NiCoZr2Sb2 (Fdd2), Pt at the Co position (PtCo), on 1 of 4 sublattice sites by PBEsol+DMFT => largest lasting moment of a d shell in the paramagnet 0.109 μB, largest instantaneous moment of a d shell 1.363 μB
AlAgMo3Nb3 (R3), neutral Ag-on-Mo antisite defect (AgMo), supercell of 32 atoms by r2SCAN+D3(BJ) => density of states within about 0.4 eV of the Fermi level 0.851 states/eV per atom
MgHgSe2 (Pna21), (100) surface, 11.1 Å film by DFT-r2SCAN => surface energy 0.31 J/m2
AlGaAsSb (Cm), (010)-oriented surface, 13.3 Å thick film by DFT-HSE06 (remark: doubtful: it includes the strain energy of another functional's geometry) => surface energy 0.43 J/m2
AgAuZrHf (P4mm) by PET-OMAD-S (machine-learned potential) => shear modulus (Hill average) 56.57 GPa, Young's modulus (Hill average) 147.9 GPa, elastic constant C11 169.7 GPa, elastic constant C12 121.4 GPa, elastic constant C13 97.56 GPa, elastic constant C33 181.7 GPa
Zn3Au2 (P-3m1), (0001)-oriented surface, 10.6 Å thick film by GAM (remark: doubtful) => work function 4.15 eV
W2NbTa (P4/mmm), (110)-oriented surface, 11.3 Å thick film by DFT-r2SCAN => surface energy 2.97 J/m2
Ir2Mo, slab cut parallel to the (001) plane, approximately 11 Å in thickness, {0001}-oriented with respect to the parent hexagonal axes by TM => work function 5.06 eV
Al2Sc6O (Fm-3m), C at the O position (CO), on 1 of 4 sublattice sites by DFT-r2SCAN => substitution energy 4.22 eV
CsBC4N4 (C2/c), Cd at the B position (CdB), on 1 of 4 sublattice sites by DFT-r2SCAN => lattice constant a 10.55 Å, lattice constant b 15.53 Å, lattice constant c 7.614 Å, mean distance from the doped site to its 4 nearest neighbours 2.162 Å, change in volume per atom 5.434 %
Cd5SSe3Te (Cm), neutral Se vacancy (site 2 of 3), 30-atom cell by DFT-HSE06 => computed widest gap near the Fermi level 1.108 eV, computed gap between filled and empty levels 1.108 eV
ZnLaMg2P3 (P6_3/mmc), Sb at the P position (SbP) (3-fold site), on 1 of 18 sublattice sites by DFT-HSE06 => computed widest gap near the Fermi level 1.061 eV, computed gap between filled and empty levels 1.061 eV
AlIn2BSb4 (Pmm2), Ga at the B position (GaB), on 1 of 4 sublattice sites by DFT-HSE06 => computed widest gap near the Fermi level 0.508 eV, computed gap between filled and empty levels 0.508 eV
MnScGe (P4/nmm) by DFT-PBEsol => density of states within about 0.2 eV of the Fermi level 0.673 states/eV per atom, spin polarisation near the Fermi level -17.97 %, shear modulus (Hill average) 65.57 GPa, Young's modulus (Hill average) 165.9 GPa, elastic constant C11 173.8 GPa, elastic constant C12 106.8 GPa
CaPdAuAg (I-4m2), (100) surface, 8.3 Å film by HISS => work function 3.24 eV
Pt2YCa (P4/mmm), (110)-oriented surface, 7.3 Å thick film by DFT-PBEsol => surface energy 1.09 J/m2
TlSm (Pm-3m), (110)-oriented surface, 8.2 Å thick film by DFT-PBEsol => work function 3.43 eV
HfS3 (P21/m), Ir substituting for Hf, 12.5% Ir by mBEEF => computed widest gap near the Fermi level 1.226 eV, computed gap between filled and empty levels 0.067 eV [lab value: undoped HfS3 (ZrSe3 type, P21/m): optical gap = 1.95 eV (diffuse reflectance spectroscopy)]
In3Te (R-3m), (11-20)-oriented surface, 6.2 Å thick film by DFT-PBEsol (remark: doubtful) => density of states within about 0.2 eV of the Fermi level 0.263 states/eV per atom
GaFeMn2C (P2/m), Ge at the C position (GeC), on 1 of 6 sublattice sites by DFT-HSE06 (remark: doubtful: it includes the strain energy of another functional's geometry) => substitution energy 2.84 eV
AuPt3B4 (C222) by DFT-r2SCAN => volume 14.0 Å³/atom
Ru2MoNb3 (Cmmm), (100)-oriented surface, 8.9 Å thick film by DFT (LDA) => density of states within about 0.2 eV of the Fermi level 0.926 states/eV per atom
AgGa2Al5 (C2/m), neutral Ag-on-Al antisite (site 4 of 4), 32-atom cell, from the pure elements by r2SCAN+D4+SOC (remark: doubtful: it includes the strain energy of another functional's geometry) => formation energy -0.05 eV
Hf2BaO5 (C2/m), H at the O position (HO) (site 5 of 8), on 1 of 30 sublattice sites by DFT-PBEsol (remark: doubtful) => net spin moment of the cell 0.327 μB, largest spin moment on one atom 0.029 μB